Calculated properties

[r2SCAN+rVV10] PaTl5Te5 (C2/m): thallium 6s occupation number per atom = 1.9, mean energy of the filled thallium 6s states measured from the valence band edge = -4.91 eV, thallium 6p occupation number per atom = 1.1, protactinium 6d occupation number per atom = 2.8, protactinium 5f occupation number per atom = 1.7, mean energy of the filled protactinium 5f states measured from the valence band edge = -0.97 eV
[r2SCAN+rVV10] Ag2P2O5F2 (C2/c): fluorine 2p occupation number per atom = 5.4, mean energy of the filled fluorine 2p states measured from the valence band edge = -6.81 eV
[r2SCAN+rVV10] Pb4Po3I2 (C2/m): lead 6s occupation number per atom = 2.0, mean energy of the filled lead 6s states measured from the valence band edge = -7.87 eV, lead 6p occupation number per atom = 1.8, polonium 6p occupation number per atom = 4.3, mean energy of the filled polonium 6p states measured from the valence band edge = -1.87 eV, iodine 5p occupation number per atom = 5.3
[DFT-r2SCAN] Bi2Mo3O10(TeO3)2 (C2/c): bismuth 6s occupation number per atom = 1.8, mean energy of the filled bismuth 6s states measured from the valence band edge = -7.63 eV, bismuth 6p occupation number per atom = 1.2, mean energy of the filled bismuth 6p states measured from the valence band edge = -3.72 eV, molybdenum 4d occupation number per atom = 3.4, mean energy of the filled molybdenum 4d states measured from the valence band edge = -4.32 eV
[DFT-r2SCAN] Ni2PaThAs2 (P-3m1): protactinium 5f occupation number per atom = 1.6, band center ε_5f − E_F of occupied Pa states = -1.43 eV, nickel 3d occupation number per atom = 8.8, band center ε_3d − E_F of occupied Ni states = -2.43 eV, arsenic 4s occupation number per atom = 1.4, band center ε_4s − E_F of occupied As states = -11.87 eV
[r2SCAN+rVV10] Sb2Te2Se (R3m): antimony 5s occupation number per atom = 1.9, mean energy of the filled antimony 5s states measured from the valence band edge = -8.95 eV, antimony 5p occupation number per atom = 2.7, tellurium 5s occupation number per atom = 1.9, mean energy of the filled tellurium 5s states measured from the valence band edge = -11.28 eV, tellurium 5p occupation number per atom = 4.2
[r2SCAN+rVV10] Np3PbK2S8 (R3m): neptunium 5f occupation number per atom = 3.9, mean energy of the filled neptunium 5f states measured from the valence band edge = -0.75 eV, sulfur 3p occupation number per atom = 4.6, mean energy of the filled sulfur 3p states measured from the valence band edge = -1.98 eV
[DFT-r2SCAN] IrRuMnNb (F-43m): iridium 5d occupation number per atom = 8.0, band center ε_5d − E_F of occupied Ir states = -3.68 eV